Computed values

crystal, symmetry, method, conduction-band density-of-states effective mass [m_0], NC (300 K) [cm⁻³], gap to the next-higher conduction band in the same spin channel [eV], density of states effective mass of holes [m_0], valence-band effective DOS at 300 K [cm⁻³], splitting between the top valence band and the next same-spin band [eV]
Cs3F7Np, Cm, r2SCAN, 38, 5.9e+21, 0.00, 43, 7e+21, 0.00